DFT results

The F_O-Mg_Si complex in alpha-quartz silica (charge 0, spin 1/2, about C1 symmetry, nucleus: O with 1 Si at 1.57 Å and 1 Mg at 1.82 Å, 2.97 Å from the atom with the most spin) was studied in HSE (remark: HSE06, which gave the structure, may spread the hole too far), where its net p-electron spin within the atom's projector augmented-wave sphere equals 0.029 electrons.
The As_O defect in m-hafnium oxide (charge 0, spin 1/2, on the O site with 3 Hf at a mean 2.08 Å, about C1 symmetry, nucleus: O with 4 Hf at 2.16 to 2.24 Å, 2.79 Å from the atom with the most spin) was studied in HSE (remark: this charge is never the stable one), where its net p-electron spin within the atom's projector augmented-wave sphere equals 0.049 electrons.
The C_i defect in corundum (alumina) (charge +3, spin 1/2, about C1 symmetry, nucleus: O with 4 Al at 1.85 to 2.01 Å, 2.49 Å from the atom with the most spin) was studied in HSE (remark: a lower, rearranged state exists), where its net p-electron spin within the atom's projector augmented-wave sphere equals 0.025 electrons.
Within HSE, the Ge_N defect in β-silicon nitride (P6_3/m) (charge -2, spin 1/2, on the N site with 3 Si at a mean 1.74 Å, about Cs symmetry, nucleus: N with 3 Si at 1.67 to 1.83 Å, 1.83 Å from the atom with the most spin, mean of 2 alike) (remark: this charge is never the stable one) is found to have a net p-electron spin within the atom's projector augmented-wave sphere of 0.047 electrons.